When the neutral scandium vacancy in tetragonal ScPd5Si [P4/mmm, #123] (cell size N_atoms = 28) is calculated with N12, the density of states N(E) averaged over approximately EF ± 0.4 eV is 0.370 states/eV per atom.

We ran PBEsol on Ba substituting for Cs in tetragonal CsO2 [I4/mmm] (1 in 8) and found that its density of states N(E) averaged over approximately EF ± 0.4 eV is 1.294 states/eV per atom.